Simulation summary

formula	symmetry	system	functional	electron work function [eV]
TiAuZn₂	F4̄3m	(110) surface plane, 11.0 Å thick	DFT-PBEsol	4.56
Nb₄GaC₂P	P6̄m2	(112̄0) surface plane, 8.0 Å thick	DFT-r2SCAN	3.76
Hf₂IrSi₂	P4/mbm	(100) surface plane, 12.4 Å thick	DFT-PBEsol	3.97
Y₂Cr₂CSi₂	C2/m	(100) surface plane, 8.5 Å thick	optPBE-vdW	3.82
Mg4CuZn	I422	(100) surface, 9.8 Å film	DFT-r2SCAN	3.60
Sc₃NiAl₃Si₂	-	(101̄0) slab, ~11 Å thick, indexed on the ordered crystal's axes	DFT-r2SCAN	3.41
Hf₂ZrTaS₈	C2/m	2D form, thickness 1 layer	rVV10	5.36
Ca2Pd2Bi	C2/c	(010) surface, 5.6 Å film	vdW-DF	3.18